r2SCAN-L gives MgCr5S8 (F-43m, no. 216) a density of states within about 0.4 eV of the Fermi energy of 0.297 states/eV per atom, a spin polarization P close to the Fermi level of 99.89 % and a max. atomic spin moment ms of 3.551 Bohr magnetons.

r2SCAN meta-GGA gives IrSnTe4 (P2/m) (P2/m order with 67% unlike pairs) a density of states within about 0.4 eV of the Fermi energy of 0.363 states/eV per atom and an energy relative to the ordered C2/m structure of -13.77 meV atom⁻¹.

DFT (PBEsol) predicts that ZrB12 (Fm-3m) (+2% biaxial strain in the (001) plane) has a density of states within about 0.4 eV of the Fermi energy of 0.103 states/eV per atom, an E(ε) − E(0) of 9.829 meV atom⁻¹ and an average in-plane stress (tensile positive) of 9.950 GPa.

DFT-LDA predicts that TaSn2Pt2S10 (C2/m, no. 12) (using the TaSn2Pt2Se10 cell parameters) has a density of states within about 0.4 eV of the Fermi energy of 0.270 states/eV per atom.